DFT results

formula & symmetry & theory & result \\
\hline
yttrium manganese aluminum germanide YMn₃AlGe & P6̄m2, No. 187 & r2SCAN & density 5.52 g/cm³; energy above competing phases 153 meV/atom; cohesive energy 3.87 eV/atom; states at Fermi level 0.52 per eV per atom \\
S$_5$SbSe & P1, #1 & r²SCAN+rVV10 & density 3.03 g/cm³; energy above competing phases 106 meV/atom; cohesive energy 2.99 eV/atom \\
Cs2EuO2 & P-1 & r2SCAN & density 3.87 g/cm³; energy above competing phases 20 meV/atom; cohesive energy 3.80 eV/atom; states at Fermi level 0.77 per eV per atom \\
Zn$_2$N (zinc nitride) & R$\bar{3}$m, #166 & r2SCAN & density 5.62 g/cm³; cohesive energy 2.43 eV/atom; states at Fermi level 0.276 per eV per atom \\